Formula, Space group, Method, Remark, Excess enthalpy over a mechanical mixture of Pbca HfO₂ and Pbca ZrO₂ [meV atom⁻¹]
hafnium zirconate, #19, PBE, doubtful: it includes the strain energy of another functional's geometry, -0.872